Calculated properties

| Crystal | Space group | Functional | Formation energy [eV per atom] |
|---|---|---|---|
| ScAl$_{3}$C$_{3}$ | #194 | r2SCAN+rVV10 | -0.51 |